Calculated properties

crystal; symmetry; case; method; remark; result
MgPd₃Au₁₂; P4/mmm; Pt_Pd (site 2 of 2), 1 in 6; GGA-PBEsol; -; electronic density of states near the Fermi level (within about 0.4 eV) 0.339 states/eV per atom
HfNiSiGe; Pm; -; HSE06 hybrid DFT; -; "electronic density of states near the Fermi level (within about 0.4 eV) 0.209 states/eV per atom; mixing energy relative to HfNiSi₂ and HfNiGe₂ in the Cmcm structure 19.77 meV/atom"
Nb₂VMo; Fm3̄m; Nb_Mo[0], 32-atom cell; HSEsol; -; electronic density of states near the Fermi level (within about 0.4 eV) 1.042 states/eV per atom
manganese disulfide; Pm; v_S[0] (site 2 of 4), 24-atom cell; r2SCAN+rVV10; -; electronic density of states near the Fermi level (within about 0.4 eV) 0.183 states/eV per atom
InGa₂AsSb₂; P3m1; As_Ga[0] (next to 4 Sb), 24-atom cell; GGA-PBEsol; -; electronic density of states near the Fermi level (within about 0.4 eV) 0.177 states/eV per atom
Hf₂ZrNbN₄; P6̄m2; Pb_Zr, 1 in 4; r2SCAN-L; -; electronic density of states near the Fermi level (within about 0.4 eV) 0.360 states/eV per atom
RuCo₄Ni₂; I4mm; v_Ru[0], 35-atom cell; r2SCAN meta-GGA; -; "electronic density of states near the Fermi level (within about 0.4 eV) 0.928 states/eV per atom; spin polarization near E_F -55.87 %; total spin magnetic moment of the cell 50.12 μB; largest single-site spin moment (m_max) 2.119 μB"
Ni3Ag3Au2In16; I222; -; DFT-LDA; -; electronic density of states near the Fermi level (within about 0.4 eV) 0.431 states/eV per atom
LaGaBi2; P6/mmm; Te substituting for Bi (next to 4 Bi and 4 La), 1 in 24; r2SCAN-L; -; electronic density of states near the Fermi level (within about 0.4 eV) 0.288 states/eV per atom
NiCu₂Sb₄; C2/m; -; SOGGA11; doubtful: the cells may differ in a second way, such as a distortion that only some of them made, so their differences needn't come from the stated change; electronic density of states near the Fermi level (within about 0.4 eV) 0.458 states/eV per atom
NbRhNi2; P4/mmm; -; DFT-LDA; -; electronic density of states near the Fermi level (within about 0.4 eV) 0.658 states/eV per atom
CaLa2Bi9; P4/mmm; neutral H interstitial, 24-atom cell; r2SCAN meta-GGA; -; electronic density of states near the Fermi level (within about 0.4 eV) 0.513 states/eV per atom